r²SCAN run on Ni3S8 (R-3) finished: shear modulus μ = 54 GPa, Young's modulus (Y) = 130 GPa
r²SCAN run on CsZr3CoP2S2 (R-3m) finished: shear modulus μ = 54 GPa, Young's modulus (Y) = 136 GPa